Calculated properties

Compound, Case, Theory, Remark, Result
wurtzite GaN co-doped with Zn (16.7% of cation sites) and Hf (16.7% of cation sites), "stress-free, one quasi-random Ga32Zn8Hf8N48 cell, uniform polarization reversal through the layered hexagonal structure", HSE06 on r2SCAN+rVV10 geometries, not checked against measurements, "energy barrier to polarisation reversal, ΔEb 283.2 meV per formula unit"
wurtzite GaN with Sc on 33.3% of the cation sites, "(0001) film at +1% biaxial strain, one quasi-random Ga32Sc16N48 cell, uniform polarization reversal through the layered hexagonal structure", LDA, not checked against measurements, "energy barrier to polarisation reversal, ΔEb 252.3 meV per formula unit; energy offset of the reversed-polarization state from the starting state, without dopant migration 0.7 meV per formula unit"
wurtzite AlN doped with 16.7% Sc on the cation sites, "(0001) film at -2% biaxial strain, one quasi-random Al40Sc8N48 cell, lowest unconstrained path found for polarization reversal in 48 formula units", HSE06 on r2SCAN+rVV10 geometries, not checked against measurements, "energy barrier to polarisation reversal, ΔEb 81.4 meV per formula unit"
wurtzite GaN co-doped with Zn (8.33% of cation sites) and Zr (8.33% of cation sites), "stress-free, one quasi-random Ga40Zn4Zr4N48 cell, lowest unconstrained path found for polarization reversal in 48 formula units", HSE06 on r2SCAN+rVV10 geometries, not checked against measurements, "energy barrier to polarisation reversal, ΔEb 97.5 meV per formula unit"
"scandium-doped HfO2 in the polar Pca2_1 phase, Sc on 12.5% of cation sites with compensating V_O on 3.12% of O sites", "stress-free, one quasi-random Hf28Sc4O62 cell, uniform polarization reversal through the tetragonal structure", PBEsol, not checked against measurements, "energy barrier to polarisation reversal, ΔEb 55.5 meV per formula unit; energy offset of the reversed-polarization state from the starting state, without dopant migration 23.2 meV per formula unit; Ps = ΔP/2 along the c axis 43.9 μC cm⁻²"
Pca2₁ HfO2 with Al on 12.5% and Ta on 12.5% of the cation sites, "stress-free, one quasi-random Hf24Al4Ta4O64 cell, uniform polarization reversal with oxygen crossing the cation planes, through Pbcm", HSE06 on r2SCAN+rVV10 geometries, not checked against measurements, "energy barrier to polarisation reversal, ΔEb 196.7 meV per formula unit"
wurtzite Al0.67Sc0.33N with B on 16.7% of the cation sites, "stress-free, one quasi-random Al24Sc16B8N48 cell, uniform polarization reversal through the layered hexagonal structure", r2SCAN+rVV10, not checked against measurements, "energy barrier to polarisation reversal, ΔEb 191.8 meV per formula unit; energy offset of the reversed-polarization state from the starting state, without dopant migration 30.8 meV per formula unit"
"Pca21-phase HfO2 with Ta on 12.5% and vacancies on 3.12% of the cation sites, the vacancies compensating the dopant charge", "stress-free, one quasi-random Hf27Ta4O64 cell, uniform polarization reversal through the tetragonal structure", r2SCAN+rVV10, not checked against measurements; the tetragonal structure is distorted, "energy barrier to polarisation reversal, ΔEb 74.9 meV per formula unit; energy offset of the reversed-polarization state from the starting state, without dopant migration 3.6 meV per formula unit; Ps = ΔP/2 along the c axis 56.1 μC cm⁻²"
"gallium-doped Hf0.5Zr0.5O2 in the polar Pca2_1 phase, Ga on 6.25% of cation sites with compensating V_O on 1.56% of O sites", "(001) film at -1% biaxial strain, one quasi-random Hf15Zr15Ga2O63 cell, uniform polarization reversal through the tetragonal structure", r2SCAN, not checked against measurements, "energy barrier to polarisation reversal, ΔEb 51.5 meV per formula unit; energy offset of the reversed-polarization state from the starting state, without dopant migration 36.7 meV per formula unit; Ps = ΔP/2 along the c axis 46.7 μC cm⁻²"
"strontium-doped Hf0.5Zr0.5O2 in the polar Pca2_1 phase, Sr on 6.25% of cation sites with compensating V_O on 3.12% of O sites", "stress-free, one quasi-random Hf15Zr15Sr2O62 cell, uniform polarization reversal with the polar and spacer layers swapping roles", HSE06 on r2SCAN+rVV10 geometries, not checked against measurements, "energy barrier to polarisation reversal, ΔEb 51.1 meV per formula unit"
wurtzite AlN with Zn on 8.33% of the cation sites and Ta on 4.17% of the cation sites, "stress-free, one quasi-random Al42Zn4Ta2N48 cell, uniform polarization reversal through the layered hexagonal structure", r2SCAN+rVV10, not checked against measurements, "energy barrier to polarisation reversal, ΔEb 211.3 meV per formula unit; energy offset of the reversed-polarization state from the starting state, without dopant migration 1.9 meV per formula unit; Ps = ΔP/2 along the c axis 132.3 μC cm⁻²"
"gadolinium-doped Hf0.5Zr0.5O2 in the polar Pca2_1 phase, Gd on 6.25% of cation sites with compensating V_O on 1.56% of O sites", "(111) film at -2% biaxial strain, one quasi-random Hf15Zr15Gd2O63 cell, uniform polarization reversal through the tetragonal structure", LDA, not checked against measurements, "energy barrier to polarisation reversal, ΔEb 41.3 meV per formula unit; energy offset of the reversed-polarization state from the starting state, without dopant migration 24.1 meV per formula unit; Ps = ΔP/2 along the c axis 53.4 μC cm⁻²"